PBE predicts that W substituting for V in Ti3V2Si3 in P63/mcm (1 in 8) (remark: doubtful: it includes the strain energy of another functional's geometry) has a substitutional energy of 0.59 eV.
PET-OMAD-S (machine-learned potential) gives S substituting for N (site 2 of 2) in Hf5C2N3 in C2/m (1 in 9) a substitutional energy of 1.94 eV.
PET-OMat-S+D3(BJ) (machine-learned potential) predicts that the Zn_{Cu} defect (site 1 of 2) in GaInCu2S4 in I-4 (1/8 substitution) has a substitutional energy of -0.11 eV.
PBEsol predicts that W substituting for Re in hcp Re in P63/mmc (1 in 36) has a substitutional energy of 0.54 eV.
r²SCAN+SOC predicts that the Nb_{Mo} defect in MoWO6 in P4cc (1/4 substitution) has a substitutional energy of -0.55 eV.
PET-OMat-S (machine-learned potential) predicts that B substituting for Zn in Mg3Zn2O5 in Immm (1 in 10) has a substitutional energy of 0.99 eV.
PBEsol gives the Se_{Sb} defect in AlInNSb in R3m (1/7 substitution) a substitutional energy of -1.58 eV.
PBEsol gives the Nb_{Cr} defect in CrTiP in P-62m (1/9 substitution) a substitutional energy of 0.73 eV.
LDA gives the Sn_{As} defect in Y2AsBr3 in P4/mmm (1/4 substitution) a substitutional energy of 1.06 eV.
PBE predicts that the As_{Se} defect in WSSe in P-6m2 (1/8 substitution) (remark: doubtful: it includes the strain energy of another functional's geometry) has a substitutional energy of 1.56 eV.
PBEsol gives the Ag_{Cu} defect in CuIrBeLi in F-43m (1/8 substitution) a substitutional energy of 0.32 eV.
PW91 predicts that I substituting for Te (next to 3 Be and 1 Cd) in BeCd2Te3 in P3m1 (1 in 12) (remark: doubtful: it includes the strain energy of another functional's geometry) has a substitutional energy of 0.63 eV.